[DFT-r2SCAN] lautite (AsCuS): compression modulus = 76 GPa